compound & case & method & remark & result \\
\hline
amorphous mixed oxide of indium, gallium and zinc in the atomic proportions 1:2:1 & O atom (bonded to 1 In, 2 Ga and 1 Zn at 1.94 to 2.10 Å) (the higher in coupling of 2 such), defect-free, quenched sample 8 & HSE06 on r2SCAN geometries & such values missed their lab check; a learned potential made the glass; the sign means little, as η is near 1 & nuclear quadrupole coupling constant C_Q of ¹⁷O -2.04 MHz \\
amorphous mixed oxide of indium, gallium and zinc in the atomic proportions 4:1:1 & O atom (bonded to 2 In and 1 Ga; 1.58 Å from the defect) at interstitial H (charge -1; as a hydroxyl; nearest metals Ga at 2.5 Å, Ga at 2.5 Å, In at 2.6 Å, In at 2.7 Å and In at 2.8 Å) & DFT-r2SCAN & such values missed their lab check; a learned potential made the glass; the structure isn't a minimum in HSE06; metals trap two of the electrons, and in HSE06 such forms are almost never as stable as charge +1 & nuclear quadrupole coupling constant C_Q of ¹⁷O -3.98 MHz; η (EFG) 0.69 \\
amorphous mixed oxide of indium, gallium and zinc in the atomic proportions 3:2:1 & O atom (bonded to 1 In, 1 Ga and 1 Zn; 3.67 Å from the defect) at an O vacancy holding one H (charge +1; as H on metal; the missing O was bonded to 1 In, 1 Ga and 1 Zn; nearest metals Ga at 1.8 Å, Zn at 1.9 Å, In at 2.3 Å, Ga at 3.2 Å and Ga at 3.5 Å) & LAK on r2SCAN geometries & such values missed their lab check; a learned potential made the glass & nuclear quadrupole coupling constant C_Q of ¹⁷O 4.83 MHz \\
In-Ga-O in the amorphous phase (In:Ga at. ratio 1:2) & O atom (bonded to 1 In and 2 Ga; to 3 Ga without the defect; 3.82 Å from the defect) at an O vacancy (charge +2; the missing O was bonded to 2 Ga; nearest metals Ga at 1.9 Å, Ga at 2.7 Å, Ga at 2.8 Å, In at 2.8 Å and Ga at 3.1 Å) & LAK on r2SCAN geometries & such values missed their lab check; a learned potential made the glass & nuclear quadrupole coupling constant C_Q of ¹⁷O 3.48 MHz \\
amorphous Ga-Zn oxide (Ga:Zn = 1:5) & O atom (bonded to 5 Zn; 3.92 Å from the defect) at interstitial H (charge -1; as H on metal; nearest metals Zn at 1.8 Å, Zn at 1.8 Å, Zn at 2.6 Å, Zn at 2.8 Å and Zn at 2.8 Å) & HSE06 on r2SCAN geometries & such values missed their lab check; a learned potential made the glass; usually not the lowest form at this charge & nuclear quadrupole coupling constant C_Q of ¹⁷O 2.80 MHz \\
Ga-Zn-O in the amorphous phase (Ga:Zn at. ratio 2:1) & O atom (bonded to 2 Ga and 1 Zn at 1.82 to 1.96 Å), defect-free, quenched sample 6 & DFT-r2SCAN & such values missed their lab check; a learned potential made the glass & nuclear quadrupole coupling constant C_Q of ¹⁷O 5.89 MHz; η (EFG) 0.54 \\
amorphous mixed oxide of indium, gallium and zinc in the atomic proportions 2:3:1 & O atom (bonded to 3 Ga at 1.86 to 2.10 Å), defect-free, quenched sample 4 & DFT-r2SCAN & such values missed their lab check; a learned potential made the glass; the sign means little, as η is near 1 & nuclear quadrupole coupling constant C_Q of ¹⁷O 3.93 MHz; η (EFG) 0.92 \\
In-Zn-O in the amorphous phase (In:Zn at. ratio 1:2) & O atom (bonded to 3 In and 1 Zn; 3.92 Å from the defect) at an O vacancy (charge +2; the missing O was bonded to 4 Zn; nearest metals Zn at 2.0 Å, Zn at 2.1 Å, Zn at 2.3 Å, Zn at 2.5 Å and Zn at 3.5 Å) & HSE06 on r2SCAN geometries & such values missed their lab check; a learned potential made the glass; includes a lasting rearrangement of the glass & nuclear quadrupole coupling constant C_Q of ¹⁷O 1.78 MHz \\